RuCo$_{5}$O$_{8}$ (space group Cm) by r²SCAN → magnetic moment per atom 0.06 μ_B/atom
Hf$_{4}$WC$_{5}$ (space group R$\bar{3}$m), +0.8% uniaxial strain along [0001] by LDA (VWN) → density of states N(E) averaged over approximately E$_{F}$ ± 0.2 eV 0.208 states/eV per atom
ScHf$_{2}$Zr (space group Pmm2) by PBEsol → density of states N(E) averaged over approximately E$_{F}$ ± 0.2 eV 0.791 states/eV per atom, ⟨v$_{F}$⟩ 2.727 10⁵ m/s
InAlO3 (space group P63/mmc), -1% biaxial strain in the (0001) plane by MACE-MPA-0 (machine-learned potential) → cell volume per atom 11.1 Å³ per atom
ordered NaTa$_{0.5}$Nb$_{0.5}$As$_{2}$ (space group C2/m) by PET-OMat-S (machine-learned potential) (remark: doubtful: it relaxed to a cell whose proportions differ from the given one's by over 8%) → cell volume per atom 20.8 Å³ per atom
ordered Mg$_{0.25}$Cd$_{0.5}$Zn$_{0.25}$O (space group Cm), -2.25% uniaxial strain along [100] by B3LYP → calculated direct gap E$_{g}$,dir 2.297 eV
VSnTe4 (space group P2/m), +1.5% shear strain between [100] and [010] by rVV10 → density of states N(E) averaged over approximately E$_{F}$ ± 0.4 eV 0.740 states/eV per atom, maximum atom-resolved spin moment 1.210 μB, strain energy per atom 0.171 meV atom⁻¹, σ$_{shear}$ 0.118 GPa
GaScO3 (space group R3m) by r²SCAN (remark: doubtful: it includes the strain energy of another functional's geometry) → heat of formation -2.68 eV atom⁻¹